* the gas-phase protolysis Al(CH3CH(CH3)O)(CH3)2 + CH3SH → Al(CH3S)(CH3)2 + CH3CH(CH3)OH: PBE0-D3(BJ)//ωB97X-D3(BJ) (remark: the same calculation in ωB97M-V missed its lab check on activation energies; the saddle lies below the separated products) activation enthalpy at 298 K (from separated reactants, singlet path) -37.6 kJ/mol
* gas-phase addition WOF4 + SiCl(CH3)3 → W(Si(CH3)3(O))ClF4: r2SCAN-D4//ωB97X-D3(BJ) (remark: not checked against measurements) activation enthalpy at 298 K (from separated reactants, singlet path) 73.0 kJ/mol
* the gas-phase silylation Cu(iPr-amd) + SiH2Cl2 → Cu(SiHCl2) + HiPr-amd, HiPr-amd: N,N'-diisopropylacetamidine, iPr-amd: N,N'-diisopropylacetamidinate: PBE0-D3(BJ)//ωB97X-D3(BJ) (remark: not checked against measurements; the saddle lies below the separated products) activation enthalpy at 298 K (from separated reactants, singlet path) -48.1 kJ/mol
* Ta(CH3)3Cl2 + CH3OH → Ta(CH3O)(CH3)3Cl + HCl (gas-phase protonolysis): CCSD(T)//ωB97X-D3(BJ) (remark: the same calculation in ωB97M-V missed its lab check on activation energies; its basis overbinds saddles with such heavy atoms, so the barrier is probably too low) activation enthalpy at 298 K (from separated reactants, singlet path) 16.0 kJ/mol
* the gas-phase abstraction Zr(N(CH3)2)4 + H → Zr(CH3NCH2)(N(CH3)2)3 + H2: ωB97M-V//ωB97X-D3(BJ) (remark: this method missed its lab check on activation energies) activation enthalpy at 298 K (from separated reactants, doublet path) 10.1 kJ/mol
* gas-phase reaction Mo((CH3)3CN)2(N(CH3)2)2 + SiH3OH → Mo((CH3)3CN)2(N(CH3)2)(OSiH3) + HN(CH3)2, second reactant: a molecular model of a lone silanol, in its smallest model; surface modeled: silica: r2SCAN-D4//ωB97X-D3(BJ) (remark: not checked against measurements) activation enthalpy at 298 K (from separated reactants, singlet path) -21.5 kJ/mol
* the gas-phase abstraction Ir(acac)(cod) + CH3 → Ir(CH3C(O)CHC(CH2)O)(cod) + CH4, acac: acetylacetonate, cod: 1,5-cyclooctadiene: PW6B95-D3(BJ)//ωB97X-D3(BJ) (remark: the same calculation in ωB97M-V missed its lab check on activation energies) activation enthalpy at 298 K (from separated reactants, doublet path) 27.9 kJ/mol
* gas-phase ligand exchange CrO2Cl2 + Al(N(CH3)2)3 → CrO2(N(CH3)2)Cl + Al(N(CH3)2)2Cl: r2SCAN-D4//ωB97X-D3(BJ) (remark: not checked against measurements; part of the path wasn't followed, so the barrier may be higher) activation enthalpy at 298 K (from separated reactants, singlet path) -47.5 kJ/mol